Calculated properties

## polar o-phase (Pca21) Hf0.5Zr0.5O2 (100) film with 6 layers of metal ions and vacuum on both sides, polar axis c, Hf and Zr in alternate planes, 1×2 cell, bare, doped with 1 Ti for Hf per 51 Å² cell, dopants in the second cation layer at the face with the lower vacuum level before doping
LDA on r2SCAN+rVV10 geometries results
remark: not checked against measurements
dopant solution energy (rutile TiO2 consumed, monoclinic HfO2 formed): 0.098 eV per Ti
change in vacuum level difference upon doping (initially higher-E_vac face minus initially lower-E_vac face): -0.02 eV